DFT results

rhombohedral KNbO3 (R3m), Cd substituting for K, 1 in 7 | DFT (PBEsol) | lattice parameter a: 5.630 Å | lattice constant c: 6.915 Å | avg. dopant–NN distance (12 neighbors): 2.793 Å | relative change in volume per atom: -1.376 %
TiP2O7 (Pa-3) | DFT (PBEsol) | ΔHf: -2.56 eV atom⁻¹
Mg2CdHg2S5(100) surface (I-4m2), 8.2 Å thick film | DFT-LDA (remark: doubtful: the cells may differ in a second way, such as a distortion that only some of them made, so their differences needn't come from the stated change) | E_vac − E_CBM: 4.62 eV
InAl2P2As (Imm2) | PET-OMat-S (machine-learned potential) | bulk modulus B0: 69 GPa
MoSTe, V_{S}× defect in a sheet, biaxial strain ε∥ = +1%, cell size 36 atoms | HSE06 hybrid DFT (remark: doubtful) | ionisation energy: 4.46 eV
In5GaSe6 (Cm), freestanding sheet, 1-layer | rVV10 (remark: doubtful) | ionisation energy: 5.99 eV
Ta2V (Fmmm) | DFT (PBEsol) | volume: 16.3 Å³/atom
alpha-tellurium(IV) oxide(100) surface, 9.6 Å thick film | DFT (PBEsol) | ionisation energy: 5.69 eV
ordered Mg0.5Zn0.5O (R3m) | DFT-LDA | volume: 11.5 Å³/atom
WTiTe4, sheet | MACE-MPA-0 (machine-learned potential) | ΔHf: -0.35 eV atom⁻¹
4H-niobium(IV) selenide (P-6m2), freestanding sheet, 1-layer | PBE+D3(BJ) | energy of cleavage: 0.62 J m-2
AlN (Fm-3m), (110) surface, 15.7 Å film | DFT (PBEsol) | E_vac − E_CBM: 3.36 eV; vs experiment: AlN (phase not stated): electron affinity 1.9 eV (clean surface, approximate)
Sr2ZnWO6 (P21/c), (010) surface, 8.4 Å film | r2SCAN meta-GGA | E_vac − E_CBM: 3.48 eV
Al3InP2Sb2 (P1), V_{P}× defect (next to 2 Al and 2 In), relative to the pure elements, supercell of 32 atoms | DFT (PBE) | defect formation energy: 2.60 eV
LaCu3Pt2 (P6/mmm) | r2SCAN meta-GGA | volume: 16.8 Å³/atom
BaSrNb2O6 (Fm-3m) | DFT (PBE) | near-Fermi-level density of states (DOS, window half-width ≈ 0.4 eV): 0.258 states/eV per atom